## hexagonal Cr$_4$GeC$_2$As (P-6m2, No. 187), (11-20)-oriented surface, film thickness 4.4 Å
PBEsol+DMFT results
largest paramagnetic-state d-shell local moment at long times: 1.083 Bohr magnetons
maximum short-time (τ = 0) d-shell moment: 2.215 Bohr magnetons
quasiparticle mass enhancement factor m*/m$_b$: 1.907

## orthorhombic ordered Sn$_{0.5}$Ge$_{0.2}$Si$_{0.3}$ (Imm2, No. 44), neutral vacancy on the Ge sublattice (site 2 of 2), 30-atom supercell, referenced to the pure elements
r2SCAN+D3(BJ)-ATM results
remark: doubtful: it includes the strain energy of another functional's geometry
energy of formation: 2.1 eV

## tetragonal LaYNb$_2$O$_8$ (I-4, No. 82)
PBEsol results
cell volume per atom: 13 Å3/atom

## BSe (R3m), sheet, 2 layers
HISS results
electron affinity: 2.6 eV

## cubic CuAl$_2$O$_4$ (Fd-3m, No. 227), W-on-Al substitution, substituted fraction x = 1/16
r²SCAN results
density of states N(E) averaged over approximately E$_F$ ± 0.4 eV: 0.246 states/eV per atom
spin polarization near the Fermi level: -97.39 %
net spin magnetization integrated over the cell: 5 Bohr magnetons
largest on-site spin moment: 0.499 Bohr magnetons

## tetragonal MoNiAu$_2$ (P4mm, No. 99), (110)-oriented surface, film thickness 3.9 Å
PBEsol+DMFT results
calculated E$_g$: 0.0 eV

## triclinic Pt$_5$S$_2$Se$_6$Te$_2$ (P1, No. 1), Bi-on-Te substitution (site 1 of 2), substituted fraction x = 1/4
r2SCAN+D3(BJ) results
density of states N(E) averaged over approximately E$_F$ ± 0.4 eV: 0.223 states/eV per atom

## CaAu2In (P63/mmc), Ga substituting for In, 1 in 8
r²SCAN results
substitution energy: 0.2 eV